Simulation summary

Sr2CaPd3Sb4 (P-4m2), point defect V_Sb^× (site 3 of 3), calculated in a cell of 30 atoms by SOGGA11 => DOS near EF (about ±0.4 eV) 0.424 states/eV per atom